Computed values

calcium-doped Hf0.75Zr0.25O2, monoclinic P21/c polymorph, 3.12% cation-site substitution, 1.56% of O sites vacant as compensation, cell and ions relaxed to zero stress, single Hf23Zr8CaO63 SQS cell
functional: r2SCAN+rVV10
ρ: 8.815 g/cm3
effective polar optical phonon frequency: 344 1/cm